First-principles data

When HfBiLaCaO6 in R3, rhombohedral is calculated with r2SCAN meta-GGA, the net magnetic moment μ is 0.0 Bohr magnetons per atom. When W2FeBa3O12 in C2/c, monoclinic is calculated with r2SCAN meta-GGA, the max. atomic moment is 1.28 μB, the volume magnetization μ0M is 0.00 T and the min(E_non-FM) − EFM is -2 meV per magnetic atom. Measurements on BN (P63/mmc) find a band gap of 5.8 eV (hexagonal, 298 K). When h-BN is calculated with HSE06 hybrid DFT, the calculated energy gap is 5.5 eV. When the (001) surface of TaW3B4 in Imm2 is calculated with r2SCAN meta-GGA, the surface energy σ is 2.9 J/m^2. When the (10-11) facet of GaHf3C2 in P6_3/mmc, hexagonal is calculated with r2SCAN meta-GGA, the surface energy σ is 2.3 J/m^2. When Ga5Y4Sr in Cmcm, orthorhombic is calculated with r2SCAN+rVV10, the theoretical density is 5.28 g/cm^3, the energy above the convex hull of competing phases is 21 meV/atom, the cohesive energy (E_coh) is 4.15 eV atom⁻¹ and the density of states at the Fermi level is 0.46 per eV per atom. We ran r2SCAN meta-GGA on MgBi2O4 in P4_2/mbc, tetragonal and found that its volume per atom is 16 Å^3/atom. When the (001) surface of Mo3C in P4/nmm is calculated with DFT (PBEsol), the surface energy σ is 2.0 J/m^2.